Computed values

Calculations on Na$_2$MgMnF$_6$ (space group P2$_1$/c) with r2SCAN+U yield a density-of-states mass of conduction electrons of 0.34 m_e, a N$_C$ (300 K) of 5e+18 cm⁻³, an energy separation to the next conduction band of the same spin of 2.40 eV, an energy offset to the CBM of the other spin channel of 0.46 eV, a hole effective mass of 30 m_e and a hole density-of-states effective mass of 16 m_e.
With r²SCAN, we obtain for Ta2O5 (space group Pmma) a density-of-states mass of conduction electrons of 0.86 m_e, a N$_C$ (300 K) of 2e+19 cm⁻³, a spacing of the two lowest CBs of 0.43 eV, a hole effective mass of 1.9 m_e, a hole density-of-states effective mass of 2.0 m_e and an effective DOS N$_v$ (T = 300 K) of 7.3e+19 cm⁻³.
Calculations on Ac$_2$SbH$_3$ (space group C2/m) with r²SCAN yield a density-of-states mass of conduction electrons of 0.94 m_e, a N$_C$ (300 K) of 2.3e+19 cm⁻³, a spacing of the two lowest CBs of 0.41 eV, a hole effective mass of 0.82 m_e, a hole density-of-states effective mass of 1.3 m_e and an effective DOS N$_v$ (T = 300 K) of 3.6e+19 cm⁻³.
With r2SCAN+rVV10, we obtain for C$_{14}$H$_{16}$N$_2$ (space group P2$_1$/c) a density-of-states mass of conduction electrons of 5.0 m_e, a N$_C$ (300 K) of 2.8e+20 cm⁻³, a spacing of the two lowest CBs of 0.00 eV, a hole effective mass of 11 m_e, a hole density-of-states effective mass of 15 m_e and an effective DOS N$_v$ (T = 300 K) of 1.4e+21 cm⁻³.
Calculations on LaScO2Se (space group Cmcm) with r²SCAN yield a density-of-states mass of conduction electrons of 2.7 m_e, a N$_C$ (300 K) of 1.1e+20 cm⁻³, a spacing of the two lowest CBs of 0.02 eV, a hole effective mass of 0.75 m_e, a hole density-of-states effective mass of 3.9 m_e and an effective DOS N$_v$ (T = 300 K) of 1.9e+20 cm⁻³.
Calculations on C$_{11}$H$_{14}$Cl$_2$O (space group P2$_1$) with r2SCAN+rVV10 yield a density-of-states mass of conduction electrons of 11 m_e, a N$_C$ (300 K) of 8.6e+20 cm⁻³, a spacing of the two lowest CBs of 0.02 eV, a hole effective mass of 13 m_e, a hole density-of-states effective mass of 13 m_e and an effective DOS N$_v$ (T = 300 K) of 1.2e+21 cm⁻³.
Calculations on FeP2O6 (space group C2/c) with r2SCAN+U yield a density-of-states mass of conduction electrons of 14 m_e, a N$_C$ (300 K) of 1.3e+21 cm⁻³, an energy separation to the next conduction band of the same spin of 0.00 eV, a hole effective mass of 20 m_e, a hole density-of-states effective mass of 13 m_e and an effective DOS N$_v$ (T = 300 K) of 1.2e+21 cm⁻³.
Calculations on BiPtF$_7$ (space group P2$_1$/c) with r²SCAN yield a density-of-states mass of conduction electrons of 2.5 m_e, a N$_C$ (300 K) of 1e+20 cm⁻³, a spacing of the two lowest CBs of 0.00 eV, a hole effective mass of 10 m_e, a hole density-of-states effective mass of 14 m_e and an effective DOS N$_v$ (T = 300 K) of 1.3e+21 cm⁻³.
With r2SCAN+rVV10, we obtain for TlNpH$_2$F$_8$ (space group P$\bar{1}$) a density-of-states mass of conduction electrons of 14 m_e, a N$_C$ (300 K) of 1.3e+21 cm⁻³, an energy separation to the next conduction band of the same spin of 0.14 eV, an energy offset to the CBM of the other spin channel of 0.51 eV, a hole density-of-states effective mass of 26 m_e and an effective DOS N$_v$ (T = 300 K) of 3.3e+21 cm⁻³.
Calculations on LiPbSeI (space group R3m) with r2SCAN+rVV10 yield a density-of-states mass of conduction electrons of 1.0 m_e, a N$_C$ (300 K) of 2.6e+19 cm⁻³, a spacing of the two lowest CBs of 1.33 eV, a hole effective mass of 0.77 m_e, a hole density-of-states effective mass of 1.7 m_e and an effective DOS N$_v$ (T = 300 K) of 5.7e+19 cm⁻³.
With r²SCAN, we obtain for K$_5$BrO$_6$ (space group C2/m) a density-of-states mass of conduction electrons of 0.65 m_e, a N$_C$ (300 K) of 1.3e+19 cm⁻³, a spacing of the two lowest CBs of 3.37 eV, a hole effective mass of 12 m_e, a hole density-of-states effective mass of 21 m_e and an effective DOS N$_v$ (T = 300 K) of 2.5e+21 cm⁻³.
Calculations on Ba$_3$CdTi$_2$O$_8$ (space group P$\bar{3}$m1) with r²SCAN yield a density-of-states mass of conduction electrons of 0.68 m_e, a N$_C$ (300 K) of 1.4e+19 cm⁻³, a spacing of the two lowest CBs of 0.69 eV, a hole effective mass of 4.6 m_e, a hole density-of-states effective mass of 10 m_e and an effective DOS N$_v$ (T = 300 K) of 8.4e+20 cm⁻³.
Calculations on lanthanum sesquioxide (space group R$\bar{3}$c) with r²SCAN yield a density-of-states mass of conduction electrons of 0.66 m_e, a N$_C$ (300 K) of 1.4e+19 cm⁻³, a spacing of the two lowest CBs of 0.73 eV, a hole effective mass of 1.7 m_e, a hole density-of-states effective mass of 6.4 m_e and an effective DOS N$_v$ (T = 300 K) of 4e+20 cm⁻³.
Calculations on FeP$_2$TeO$_8$ (space group P$\bar{1}$) with r2SCAN+U yield a density-of-states mass of conduction electrons of 3.3 m_e, a N$_C$ (300 K) of 1.5e+20 cm⁻³, an energy separation to the next conduction band of the same spin of 0.03 eV, a hole density-of-states effective mass of 29 m_e, an effective DOS N$_v$ (T = 300 K) of 3.9e+21 cm⁻³ and an energy offset ΔE to the next same-spin valence band of 0.01 eV.
With r²SCAN, we obtain for Na$_3$Al$_2$As$_3$ (space group Cmcm) a density-of-states mass of conduction electrons of 0.51 m_e, a N$_C$ (300 K) of 9.2e+18 cm⁻³, a spacing of the two lowest CBs of 0.09 eV, a hole effective mass of 0.99 m_e, a hole density-of-states effective mass of 1.1 m_e and an effective DOS N$_v$ (T = 300 K) of 3e+19 cm⁻³.
Calculations on thiospinel CoRh$_2$S$_4$ with r²SCAN yield a density-of-states mass of conduction electrons of 4.0 m_e, a N$_C$ (300 K) of 2e+20 cm⁻³, an energy separation to the next conduction band of the same spin of 0.00 eV, a hole effective mass of 0.79 m_e, a hole density-of-states effective mass of 2.6 m_e and an effective DOS N$_v$ (T = 300 K) of 1.1e+20 cm⁻³.
Calculations on C13H10N2O3 (space group P-1) with r2SCAN+rVV10 yield a density-of-states mass of conduction electrons of 6.1 m_e, a N$_C$ (300 K) of 3.7e+20 cm⁻³, a spacing of the two lowest CBs of 0.00 eV, a hole effective mass of 11 m_e, a hole density-of-states effective mass of 10 m_e and an effective DOS N$_v$ (T = 300 K) of 8.1e+20 cm⁻³.
With r²SCAN, we obtain for BaCrOsO$_6$ (space group P312) a density-of-states mass of conduction electrons of 2.3 m_e, a N$_C$ (300 K) of 8.8e+19 cm⁻³, an energy separation to the next conduction band of the same spin of 0.00 eV, a hole effective mass of 0.95 m_e, a hole density-of-states effective mass of 2.6 m_e and an effective DOS N$_v$ (T = 300 K) of 1.1e+20 cm⁻³.
With r2SCAN+rVV10, we obtain for Fr2Mg2Po3 (space group C2/m) a density-of-states mass of conduction electrons of 0.16 m_e, a N$_C$ (300 K) of 1.6e+18 cm⁻³, a spacing of the two lowest CBs of 1.21 eV, a hole effective mass of 1.2 m_e, a hole density-of-states effective mass of 2.0 m_e and an effective DOS N$_v$ (T = 300 K) of 7.3e+19 cm⁻³.
With r2SCAN+U+rVV10, we obtain for RbTi$_2$Cl$_7$ (space group P2$_1$/m) a density-of-states mass of conduction electrons of 12 m_e, a N$_C$ (300 K) of 1e+21 cm⁻³, an energy separation to the next conduction band of the same spin of 0.13 eV, a hole density-of-states effective mass of 25 m_e, an effective DOS N$_v$ (T = 300 K) of 3.2e+21 cm⁻³ and an energy offset ΔE to the next same-spin valence band of 0.01 eV.
Calculations on BaNd2PtO5 (space group P4/mbm) with r²SCAN yield a density-of-states mass of conduction electrons of 1.2 m_e, a N$_C$ (300 K) of 3.2e+19 cm⁻³, a spacing of the two lowest CBs of 0.00 eV, a hole effective mass of 2.5 m_e, a hole density-of-states effective mass of 3.3 m_e and an effective DOS N$_v$ (T = 300 K) of 1.5e+20 cm⁻³.
With r2SCAN+rVV10, we obtain for Rb3BS3 (space group P21/c) a density-of-states mass of conduction electrons of 8.1 m_e, a N$_C$ (300 K) of 5.8e+20 cm⁻³, a spacing of the two lowest CBs of 0.00 eV, a hole effective mass of 6.7 m_e, a hole density-of-states effective mass of 9.5 m_e and an effective DOS N$_v$ (T = 300 K) of 7.3e+20 cm⁻³.
Calculations on Cs$_4$NaPa$_3$Se$_8$ (space group R$\bar{3}$m) with r2SCAN+rVV10 yield a density-of-states mass of conduction electrons of 1.1 m_e, a N$_C$ (300 K) of 2.8e+19 cm⁻³, an energy separation to the next conduction band of the same spin of 0.00 eV, a hole density-of-states effective mass of 15 m_e, an effective DOS N$_v$ (T = 300 K) of 1.4e+21 cm⁻³ and an energy offset ΔE to the next same-spin valence band of 0.02 eV.
With r2SCAN+rVV10, we obtain for Cs2KAlBi2 (space group Ibam) a density-of-states mass of conduction electrons of 0.13 m_e, a N$_C$ (300 K) of 1.2e+18 cm⁻³, a spacing of the two lowest CBs of 0.69 eV, a hole effective mass of 1.2 m_e, a hole density-of-states effective mass of 1.7 m_e and an effective DOS N$_v$ (T = 300 K) of 5.7e+19 cm⁻³.